Calculated properties

| compound | space group | system | functional | result |
|---|---|---|---|---|
| La$_{6}$P$_{5}$S | C2/m | - | r2SCAN | near-Fermi-level density of states (DOS, window half-width ≈ 0.4 eV) 0.202 states/eV per atom |
| (010) Al$_{4}$Ni$_{2}$HfY surface | Amm2 | 8.1-Å-thick slab | r2SCAN+rVV10 | near-Fermi-level density of states (DOS, window half-width ≈ 0.2 eV) 0.519 states/eV per atom |
| GaPdY$_{2}$ | Fm$\bar{3}$m | - | r2SCAN | near-Fermi-level density of states (DOS, window half-width ≈ 0.4 eV) 0.567 states/eV per atom |
| (001) SnMgSi$_{2}$O$_{6}$ surface | C2/c | 10.3-Å-thick slab | r2SCAN | surface energy γ 0.77 J/m² |